We ran PBEsol on Zn<sub>2</sub>HfSnO<sub>6</sub> [R3] (+1.2% (11-20) biaxial strain) and found that its strain energy is 2.714 meV atom⁻¹ and its mean biaxial stress (tension positive) is 3.322 GPa.

When Ta2NbVO10 [Pm] (+3% uniaxial strain along [100], other dimensions held) is calculated with MACE-MPA-0 (machine-learned potential), the strain energy is 5.877 meV atom⁻¹ and the uniaxial stress σ (positive in tension) is 3.928 GPa.

We ran MACE-MPA-0 (machine-learned potential) on TiTaSiGe [Pmmm] (+2% biaxial strain in (001), no Poisson relaxation) and found that its strain energy is 12.32 meV atom⁻¹ and its mean biaxial stress (tension positive) is 5.917 GPa.

We ran MACE-MPA-0+D3(BJ) (machine-learned potential) on Ga2S2Te [I41md] (-2.4% biaxial strain in the (001) plane) and found that its strain energy is 6.703 meV atom⁻¹ and its mean biaxial stress (tension positive) is -1.806 GPa.